Computed values

Q: What does r2SCAN meta-GGA give for a Ga atom (bonded to 4 O at 1.80 to 1.90 Å) in a-Ga-Zn-O (cation ratio Ga:Zn = 1:1) (defect-free, melt-quenched sample 5) (remark: such values missed their lab check; a learned potential made the glass)?
A: The ⁷¹Ga C_Q is 15.8 MHz and the quadrupolar asymmetry parameter ηQ is 0.66.

Task: estimate the r2SCAN meta-GGA result for a Ga atom (bonded to 4 O; 3.22 Å from the defect) at interstitial H (charge -1; as a hydroxyl; nearest metals Zn at 2.4 Å, Zn at 2.6 Å, Ga at 2.7 Å, In at 2.7 Å and In at 3.0 Å) in amorphous 3:2:1 indium-gallium-zinc oxide (remark: such values missed their lab check; a learned potential made the glass; metals trap two of the electrons, and in HSE06 such forms are almost never as stable as charge +1; includes a lasting rearrangement of the glass).
Answer: ⁷¹Ga C_Q 7.0 MHz and quadrupolar asymmetry parameter ηQ 0.72

Q: What does HSE06 on r²SCAN geometries give for a Ga atom (bonded to 4 O; 3.34 Å from the defect) at an O vacancy (charge 0; the missing O was bonded to 1 In and 2 Ga; nearest metals Ga at 1.3 Å, Ga at 1.4 Å, In at 2.6 Å, Ga at 3.3 Å and In at 3.7 Å) in a-In-Ga-O (cation ratio In:Ga = 1:5) (remark: such values missed their lab check; a learned potential made the glass)?
A: The ⁷¹Ga C_Q is -17.9 MHz.

Q: What does LAK on r²SCAN geometries give for a Ga atom (bonded to 5 O; 3.26 Å from the defect) at an O vacancy holding two H (charge 0; as two H on metals; the missing O was bonded to 3 Ga; nearest metals Ga at 1.8 Å, Ga at 2.1 Å, Ga at 2.2 Å, Ga at 3.1 Å and Zn at 3.4 Å) in a-Ga-Zn-O (cation ratio Ga:Zn = 5:1) (remark: such values missed their lab check; a learned potential made the glass)?
A: The ⁷¹Ga C_Q is -13.0 MHz.

Q: What does HSE06 on r²SCAN geometries give for a Ga atom (bonded to 4 O; 3.56 Å from the defect) at interstitial H (charge -1; as a hydroxyl; nearest metals In at 2.5 Å, Zn at 2.7 Å, Zn at 2.7 Å, In at 3.6 Å and Ga at 3.6 Å) in low-density amorphous structure of InGaZnO₄ at 4.75 grams per cubic centimetre (remark: such values missed their lab check; a learned potential made the glass; metals trap two of the electrons, and in HSE06 such forms are almost never as stable as charge +1)?
A: The ⁷¹Ga C_Q is -10.7 MHz.

Q: What does r2SCAN meta-GGA give for a Ga atom (bonded to 4 O at 1.83 to 1.85 Å) in amorphous 1:4:1 indium-gallium-zinc oxide (defect-free, melt-quenched sample 7) (remark: such values missed their lab check; a learned potential made the glass)?
A: The ⁷¹Ga C_Q is 16.1 MHz and the quadrupolar asymmetry parameter ηQ is 0.21.

Task: estimate the r2SCAN meta-GGA result for a Ga atom (bonded to 5 O at 1.87 to 2.18 Å) in amorphous 1:2:1 indium-gallium-zinc oxide (defect-free, melt-quenched sample 5) (remark: such values missed their lab check; a learned potential made the glass).
Answer: ⁷¹Ga C_Q 8.9 MHz and quadrupolar asymmetry parameter ηQ 0.31

Q: What does LAK on r²SCAN geometries give for a Ga atom (bonded to 4 O; to 5 O without the defect; 3.00 Å from the defect) at interstitial H (charge -1; as H on metal; nearest metals In at 1.9 Å, In at 2.0 Å, Ga at 3.0 Å, Ga at 3.2 Å and In at 3.4 Å) in amorphous 2:3:1 indium-gallium-zinc oxide (remark: such values missed their lab check; a learned potential made the glass; the structure isn't a minimum in HSE06; usually not the lowest form at this charge)?
A: The ⁷¹Ga C_Q is -13.5 MHz.

Task: estimate the r2SCAN meta-GGA result for a Ga atom (bonded to 4 O; 2.91 Å from the defect) at interstitial H (charge -1; as a hydroxyl; nearest metals Ga at 2.5 Å, Ga at 2.5 Å, Ga at 2.8 Å, Ga at 2.9 Å and Ga at 3.1 Å) in a-Ga₂O₃ (remark: such values missed their lab check; a learned potential made the glass; metals trap two of the electrons).
Answer: ⁷¹Ga C_Q -16.6 MHz and quadrupolar asymmetry parameter ηQ 0.89

Q: What does HSE06 on r²SCAN geometries give for a Ga atom (bonded to 4 O; 3.65 Å from the defect) at an O vacancy with one H 2.5 Å away (charge -1; as H on metal; the missing O was bonded to 2 Ga and 2 Zn; the metals nearest to the vacant site are Zn at 1.6 Å, Ga at 2.1 Å, Ga at 2.2 Å, Zn at 2.4 Å and Ga at 3.6 Å) in amorphous Ga-Zn oxide (Ga:Zn = 2:1) (remark: such values missed their lab check; a learned potential made the glass; metals trap two of the electrons)?
A: The ⁷¹Ga C_Q is -11.3 MHz.

Task: estimate the r2SCAN meta-GGA result for a Ga atom (bonded to 5 O at 1.88 to 2.11 Å) in amorphous 2:1:3 indium-gallium-zinc oxide (defect-free, melt-quenched sample 3) (remark: such values missed their lab check; a learned potential made the glass).
Answer: ⁷¹Ga C_Q -5.7 MHz and quadrupolar asymmetry parameter ηQ 0.89

Q: What does r2SCAN meta-GGA give for a Ga atom (bonded to 4 O; 3.90 Å from the defect) at interstitial H (charge +1; as a hydroxyl; nearest metals Ga at 2.4 Å, In at 2.8 Å, Ga at 2.8 Å, In at 3.0 Å and Ga at 3.1 Å) in a-In-Ga-O (cation ratio In:Ga = 1:2) (remark: such values missed their lab check; a learned potential made the glass)?
A: The ⁷¹Ga C_Q is 17.7 MHz and the quadrupolar asymmetry parameter ηQ is 0.78.